DFT results

DFT-r2SCAN predicts that hexagonal InCuHf (space group P6₃mc, No. 186) has a shortest Cu–In distance of 2.61 angstrom and a shortest Hf–Cu distance of 2.78 angstrom.
DFT-r2SCAN gives monoclinic In₆Zr₅Mg (space group C2/m, No. 12) a shortest Mg–Zr distance of 3.06 angstrom, a shortest Zr–In distance of 3.08 angstrom and a dNN(In–In) of 3.11 angstrom.
r²SCAN+rVV10 predicts that GaPSe2S2 (space group P222) has a shortest P–S distance of 2.07 angstrom, a shortest P–Se distance of 2.22 angstrom, a shortest Ga–S distance of 2.27 angstrom and a shortest Ga–Se distance of 2.40 angstrom.
DFT-r2SCAN predicts that K2RhO3 (space group P63/mcm) has a shortest Rh–O distance of 2.03 angstrom and a shortest K–O distance of 2.69 angstrom.
DFT-r2SCAN predicts that tetragonal Fe₅NbTi₄ (space group P4/mmm, No. 123) has a shortest Ti–Fe distance of 2.55 angstrom and a shortest Nb–Fe distance of 2.64 angstrom.
r²SCAN+rVV10 gives Zr5P2Se4 (space group R-3m) a shortest Zr–P distance of 2.56 angstrom and a shortest Zr–Se distance of 2.69 angstrom.
DFT-r2SCAN gives Zr2Nb3Fe (space group R-3m) a shortest Nb–Fe distance of 2.67 angstrom and a shortest Zr–Nb distance of 3.11 angstrom.
DFT-r2SCAN gives tetragonal ordered LaPt₂As₀.₅P₁.₅ (space group P-4m2, No. 115) a shortest Pt–P distance of 2.40 angstrom, a shortest Pt–As distance of 2.48 angstrom and a shortest La–Pt distance of 3.24 angstrom.